Compound, Symmetry, System, Theory, Remark, Result
(100)-oriented Rb3BiSe3 surface, P213, "outermost layer Se, subsurface Rb, from the bulk band edges", HSE06 hybrid DFT, -, conduction band minimum below the vacuum level 1.75 eV
wurtzite beryllium monoxide, -, "interstitial Cl diffusion, singly positive", r2SCAN meta-GGA, this method missed its lab check, hopping barrier within the (0 0 1) plane 1.94 eV
rhombohedral BiAlO3, -, "Al-on-Bi antisite, in the growth that favours it most", r2SCAN with HSE06 band edges, further charges may be stable, formation energy at the VBM for charge state 0 2.79 eV; formation energy at the VBM for charge state -1 7.25 eV
kyawthuite (bismuth antimonate), -, "N_O defect, Wyckoff position 8f (0.19, 0.46, 0.68)", HSE06 hybrid DFT, -, (+/0) CTL above the VBM 1.23 eV; (+/0) CTL below the CBM 3.07 eV; (0/-) CTL above the VBM 2.01 eV; (0/-) CTL below the CBM 2.28 eV